Computed values

## N-adsorbed Cu(100) (θ = 1.0 N/nm², initially adsorbate-free surface), 1.01 nm² cell
r2SCAN+rVV10 results
remark: from a provisional projection
mean ICOHP per N–Cu bond, added N with 5 Cu neighbours: -2.40 eV
mean N-Cu bond order (ICOBI) for added N bonded to 5 Cu: 0.31